crystal & system & method & remark & log10 of the effective defect diffusivity in cm²/s at 100 °C, Fermi level at the conduction band minimum, including trapping at charge 0 & log10 of the effective defect diffusivity in cm²/s at 200 °C, Fermi level at the conduction band minimum, including trapping at charge 0 & log10 of the effective defect diffusivity in cm²/s at 300 °C, Fermi level at the conduction band minimum, including trapping at charge 0 & log10 of the effective defect diffusivity in cm²/s at 400 °C, Fermi level at the conduction band minimum, including trapping at charge 0 \\
\hline
O-vacancy defect in low-density a-InGaZnO$_{4}$ (5.53 g cm⁻³) & 168-atom cell, configuration 6 & HISS + transition-state theory with r2SCAN prefactors & a learned potential made the glass; not checked against measurements & -31.5 & -24.6 & -20.1 & -16.9 \\